1. CrB-type scandium monosilicide (Cmcm, #63): DFT-HSE06 (remark: not checked against measurements) Fermi surface area summed over both spins 20.6 Å⁻², mean Fermi velocity 5.93 ×10⁵ m/s, density of states at the Fermi level 0.410 states/(eV atom)